Compound	Symmetry	System	Method	Result
Al₄Pt₂GaSi	P6̄m2, no. 187	-	DFT (PBEsol)	density of states within about 0.2 eV of the Fermi level 0.280 states/eV per atom
AsTe₂	C2/m, no. 12	-	HSE06+D3(BJ)	density of states within about 0.2 eV of the Fermi level 0.313 states/eV per atom
HfTa₂W₃	P3̄m1, no. 164	in the TiTa₂W₃ lattice	rev-vdW-DF2	density of states within about 0.2 eV of the Fermi level 0.942 states/eV per atom
MgAu₂GeO₄	I4̄, no. 82	in the MgAg₂GeO₄ lattice	DFT (PBEsol)	density of states within about 0.2 eV of the Fermi level 0.389 states/eV per atom
gray tin (tin)	-	-	r2SCAN meta-GGA	density of states within about 0.2 eV of the Fermi level 0.030 states/eV per atom
AuCd-type MoPt	-	under biaxial strain of -0.8% in the (010) plane	AM05	density of states within about 0.2 eV of the Fermi level 0.746 states/eV per atom; mean Fermi velocity 3.641 10⁵ m/s; energy relative to the unstrained cell 4.017 meV/atom; mean in-plane stress, positive in tension -5.284 GPa
NbIr₂Cu	P4/mmm, no. 123	-	TPSS	density of states within about 0.2 eV of the Fermi level 0.243 states/eV per atom; mean Fermi velocity 5.205 10⁵ m/s
TiWAl	Fmm2	-	HISS	density of states within about 0.2 eV of the Fermi level 0.540 states/eV per atom
Ta2Ti2GeSi	P4mm	-	r²SCAN+SOC	density of states within about 0.2 eV of the Fermi level 0.511 states/eV per atom
AgZnBi	C2/m, no. 12	-	r2SCAN meta-GGA	density of states within about 0.2 eV of the Fermi level 0.246 states/eV per atom
ordered Hf₀.₅Ti₁.₅Cu	P4mm, no. 99	-	DFT-LDA	density of states within about 0.2 eV of the Fermi level 0.616 states/eV per atom
CaLaCd₂	Fm3̄m, no. 225	-	DFT (PBEsol)	density of states within about 0.2 eV of the Fermi level 0.721 states/eV per atom; mean Fermi velocity 4.582 10⁵ m/s; Drude plasma energy (mean over directions) 4.311 eV; resistivity times mean free path, ρλ (mean over directions) 13.30 10⁻¹⁶ Ω m²